Within r2SCAN, La2Tm6CP6 in No. 225 is found to have an average volume per atom of 24 Å3/atom.

Within Boltzmann equation in PET-MAD, on a structure that the potential relaxed and DFT didn't, ordered In0.2Ga0.8As in No. 82 (temperature: 300) is found to have a mean LTC at 300 K (phonon Boltzmann equation, machine-learned force field) of 19.25 W m⁻¹ K⁻¹, a lattice thermal conductivity along the most conductive direction at 300 K from the Boltzmann transport equation with a machine-learned potential of 19.35 W m⁻¹ K⁻¹, a lattice contribution to the thermal conductivity at 300 K, minimized over direction (Boltzmann equation, ML interatomic potential) of 19.06 W m⁻¹ K⁻¹, a ratio of largest to smallest principal lattice thermal conductivity at 300 K from the phonon Boltzmann equation with a machine-learnt potential of 1.02, a mean phonon thermal conductivity κ_ph at 300 K for isotopically pure material (Boltzmann transport, machine-learned force field) of 19.41 W m⁻¹ K⁻¹ and a mean frequency-normalised phonon linewidth at 300 K from MLIP-based Boltzmann transport of 0.61 %.

Within r2SCAN, SiSe2 in No. 122 is found to have a bulk modulus B_0 of 25 GPa.

The (010) surface of Sn2TeSe in P21 was studied in r2SCAN+rVV10, where its γ_surf equals 0.3 J m⁻².

AgAs6 in No. 148 was studied in r2SCAN, where its bulk modulus B_0 equals 29 GPa.

Within r2SCAN, ordered K0.25Na0.75Si2 in No. 191 is found to have a transparency bandwidth above the lowest plasmon energy of 0.00 eV, a width of the hyperbolic energy window of 0.76 eV, a chroma √(a*² + b*²) of 27, a lightness in CIE L*a*b* colour space of 47, an a* value of 27 and a b* (yellowness/blueness) of -5.

Within Boltzmann equation in PET-MAD, on a structure that the potential relaxed and DFT didn't, Ag3Au3In2Ga4O12 in No. 189 (temperature: 300, grain: 50) is found to have a mean phonon thermal conductivity κ_ph at 300 K and 50 nm grain size from the Boltzmann transport equation with a machine-learned interatomic potential of 5.24 W m⁻¹ K⁻¹.

The (001) surface plane of Ta13Nb2 in No. 136 was studied in r2SCAN, where its γ_surf equals 2.7 J m⁻².

α-GeTe (temperature: 300) was studied in Boltzmann equation in the hybrid HSE06, where its HSE06-BTE ⟨κ_l⟩ at 300 K equals 4.24 W m⁻¹ K⁻¹, its phonon thermal conductivity κ_ph in the direction where it is lowest, from the Boltzmann equation with HSE06 at 300 K equals 2.75 W m⁻¹ K⁻¹, its anisotropy factor κ_lat(max)/κ_lat(min) at T = 300 K from the BTE with the HSE06 hybrid functional equals 1.81, its average fractional linewidth Γ/ω at T = 300 K from the HSE06 phonon BTE equals 1.46 % and its wave-like tunneling fraction of κ_L at 300 K from the Boltzmann transport equation with HSE06 equals 1.13 %. Experimentally, it has a thermal conductivity of 8 W/(m K) (300 K).

Within r2SCAN, the (110) surface plane of cubic perovskite SrTaO3 is found to have a γ_surf of 1.1 J m⁻².

Au4Cd3Zn in Im-3m (start: r²SCAN) was studied in G₀W₀@r2SCAN, where its hot-electron lifetime at 2 eV (G0W0) equals 18.8 fs, its G0W0 electron inelastic scattering length at 2 eV equals 21.8 nm, its inelastic lifetime τ of 2 eV holes in the G0W0 approximation equals 15.3 fs, its G0W0 hole inelastic mean free path at 2 eV equals 17.9 nm and its G0W0 electron inelastic scattering length at 5 eV equals 5.6 nm.

Within HSE06, ordered Ge0.5Si0.5 in No. 164 (temperature: 300) is found to have a largest principal value of the lattice thermal conductivity tensor at 300 K (HSE06, phonon BTE) of 56.48 W m⁻¹ K⁻¹, a direction-averaged LTC in the isotopically pure limit at 300 K (phonon BTE at the HSE06 level) of 49.52 W m⁻¹ K⁻¹, a Γ_4ph/Γ_total of heat-carrying modes (300 K, BTE, HSE06) of 6.1 %, a κ-weighted median phonon MFP (HSE06, BTE, 300 K) of 156.9 nm, a κ_L along a at 300 K (HSE06, BTE) of 56.48 W m⁻¹ K⁻¹ and a BTE-calculated LTC along the b axis at 300 K using HSE06 of 56.48 W m⁻¹ K⁻¹.